Task: estimate the r2SCAN+rVV10 result for the reaction O-HfCl3* + O → O-HfOCl2* + Cl (ligand's substitution by a radical; following O-H* + HfCl4 → O-HfCl3* + HCl; the grafted Hf is bonded to one O and one OH of the surface) on α-cristobalite SiO2(101) with 4.9 single silanols per nm² (1.63 nm² cell).
Answer: interatomic distance of the newly created Hf-O bond in the reaction product 1.97 Å